According to DFT (PBEsol), ruthenium at the indium position in B2 RhIn (1 in 16) (remark: doubtful) has a D(E) averaged from about 0.4 eV below to about 0.4 eV above E_F of 0.597 states/eV per atom, a total spin moment m_s of the cell of 2.562 μB and a maximum spin magnetic moment on a single atom of 1.660 μB. According to DFT-LDA, Ti₄AlCN₂ (P6₃/mmc) has a D(E) averaged from about 0.4 eV below to about 0.4 eV above E_F of 0.429 states/eV per atom.